DFT results

Li2Pt4GeSi (space group P4/mmm) by r2SCAN+rVV10 => volume per atom 13.3 Å³ per atom
LiSbN2 (space group I41/amd) by r2SCAN+rVV10 => formation energy from the elements -0.10 eV atom⁻¹
trigonal HgBaK2Te2 (space group P-3m1) by r2SCAN+rVV10 => volume per atom 36.0 Å³ per atom
rhombohedral RbGeI3 by r2SCAN+rVV10 => acceptor ionisation energy in the hydrogen-like model 2.5 meV, acceptor Bohr radius 112.0 Å, effective static dielectric constant seen by a point charge 25.6